We ran PBEsol on Au6In5 in No. 12 (-3% [100] uniaxial strain) and found that its density of electronic states g(E) within roughly 0.4 eV on either side of the Fermi level is 0.327 states/eV per atom, its strain energy is 4.082 meV per atom and its uniaxial tensile stress (negative in compression) is -2.281 GPa. When Cd2LaPt in No. 63 is calculated with PBEsol, the incompressibility is 87 GPa. When CoFeBi2O8 in No. 65 (at p = 3 GPa) is calculated with LDA+U, the density of electronic states g(E) within roughly 0.4 eV on either side of the Fermi level is 0.218 states/eV per atom, the DOS spin polarization near EF is 26.69 % and the max. atomic spin moment ms is 3.950 μ_B. When ZrFePd2 in No. 139 is calculated with HSE06, the volume is 16.1 Å3/atom.